Calculated properties

cubic VMoMn$_{4}$ (F-43m, cubic), Fe$_{\mathrm{Mn}}$, 1-in-16 replacement; LDA (remark: doubtful: it includes the strain energy of another functional's geometry); substitution energy E$_{sub}$ 0.0 eV
cubic Ti$_{3}$Zn$_{3}$N (Fd-3m, cubic), B$_{\mathrm{N}}$, 1-in-4 replacement; SevenNet-l3i5 (machine-learned potential); substitution energy E$_{sub}$ 2.9 eV